Computed values

## Ac₃NaSe₄ (Cmmm), element: Na
r2SCAN+rVV10 results
main component Vzz of the sodium EFG tensor: -0.05 10²¹ V/m²
sodium quadrupole asymmetry parameter: 0.00
magnitude of eQV_zz/h for ²³Na: 0.12 MHz
²³Na NQR frequency: 0.06 MHz